Simulation summary

HfCl4 adsorbed on a full inhibitor layer of isopropanol (bound by iPrOH + OH* → C3H7O* + H2O; 5.0 per nm²) on amorphous HfO2 with 6.7 OH per nm² (1.19 nm² cell) was studied in r2SCAN+rVV10 (remark: not checked against measurements; one patch of a glass that a learned potential made), where its energy of molecular adsorption, with negative values meaning bound equals -0.45 eV.
The reaction Hf(MeCp)2Me2 → Hf(MeCp)Me2* + MeCp* (Hf(MeCp)2Me2 = dimethylbis(methylcyclopentadienyl)hafnium) at a full inhibitor layer of bis(dimethylamino)dimethylsilane (bound by SiMe2(NMe2)2 → SiC4H12N* + C2H6N*; 1.3 per nm²) on W(110) (clean surface) (1.48 nm² cell, gas at 10 Pa) was studied in transition-state theory on optB88-vdW//r2SCAN+rVV10 (remark: not checked against measurements; from a constrained structure, not a true saddle; the final products' energy is unknown; the inhibitors move aside, over an unknown barrier; with estimated vibrations), where its log10 of the site-normalized net reaction rate in s⁻¹ at 150 °C, with competing channels neglected equals -51.7, its log10 of the site-normalized net reaction rate in s⁻¹ at 250 °C, with competing channels neglected equals -42.5 and its log10 of the site-normalized net reaction rate in s⁻¹ at 350 °C, with competing channels neglected equals -36.1.
The reaction [C6H6N]* + Ru(chd)(CO)3 → [C6H6N]Ru(chd)(CO)2* + CO (Ru(chd)(CO)3 = tricarbonyl(1,3-cyclohexadiene)ruthenium) at a full inhibitor layer of aniline (bound by aniline → C6H6N* + ½ H2; 4.5 per nm²), less one molecule per cell, on bare (100) face of TiN (1.78 nm² cell) was studied in r2SCAN+rVV10 (remark: a spectator ligand has slipped on or left its metal; an unconfirmed saddle), where its length of the reacting Ru–N bond in the transition-state structure equals 2.28 angstrom and its length of the reacting Ru–C bond in the transition-state structure equals 3.36 angstrom.
The reaction O-H* + AlH3(NMe3) → O-AlH2(NMe3)* + H2 (AlH3(NMe3) = trihydrido(trimethylamine)aluminium) at a full inhibitor layer of (dimethylamino)trimethylsilane (bound by SiMe3(NMe2) + H* → SiC3H9* + C2H7N; 0.7 per nm²) on methylated a-SiO2 slab modeling SiOCH, bearing 2.8 Si-CH3 groups and 1.4 OH groups per nm² (1.45 nm² cell, gas at 10 Pa) was studied in transition-state theory on HSE06-D3(BJ)//r2SCAN+rVV10 (remark: not checked against measurements; one patch of a glass that a learned potential made; the slab may have a lower form; with estimated vibrations), where its log10 of the site-normalized net reaction rate in s⁻¹ at 150 °C, with competing channels neglected equals -11.5, its log10 of the site-normalized net reaction rate in s⁻¹ at 250 °C, with competing channels neglected equals -9.4 and its log10 of the site-normalized net reaction rate in s⁻¹ at 350 °C, with competing channels neglected equals -8.0.
Within transition-state theory on r2SCAN+rVV10, the reaction Ru(tmm)(CO)3 → C7H5O3Ru* + H* (by C-H scission; Ru(tmm)(CO)3 = tricarbonyl(trimethylenemethane)ruthenium) at a full inhibitor layer of (tert-butyl)(dimethylamino)dimethylsilane (bound by SiMe2(tBu)(NMe2) → SiC8H20N* + ½ H2; 1.9 per nm²) on bare Ru(0001) (1.57 nm² cell, gas at 10 Pa) (remark: not checked against measurements; an unconfirmed saddle; assumes that the H is carried off; the inhibitors move aside, over an unknown barrier; with estimated vibrations) is found to have a log10 of the site-normalized net reaction rate in s⁻¹ at 150 °C, with competing channels neglected of -9.5, a log10 of the site-normalized net reaction rate in s⁻¹ at 250 °C, with competing channels neglected of -7.9 and a log10 of the site-normalized net reaction rate in s⁻¹ at 350 °C, with competing channels neglected of -6.8.
The reaction [C3H7O]* + HfCp(NMe2)3 → NMe2* + [C3H7O]Hf(C5H5)(NMe2)2 (HfCp(NMe2)3 = (cyclopentadienyl)tris(dimethylamido)hafnium) at a full inhibitor layer of isopropanol (bound by iPrOH → C3H7O* + ½ H2; 3.4 per nm²) on Cu(111) (clean surface) (1.48 nm² cell) was studied in r2SCAN+rVV10 (remark: an unconfirmed saddle), where its length of the reacting Hf–O bond in the transition-state structure equals 2.04 angstrom, its length of the reacting Hf–N bond in the transition-state structure equals 2.40 angstrom and its length of the reacting N–Cu bond in the transition-state structure equals 2.55 angstrom.